monoclinic ZrSnS$_2$Se$_2$ (Cm), +1.2% biaxial strain in the (100) plane by r2SCAN+D3(BJ) => atomic volume 25 A^3/atom
tetragonal WMoO$_6$ (P4cc), -0.75% biaxial strain in the (001) plane by PBEsol => atomic volume 13 A^3/atom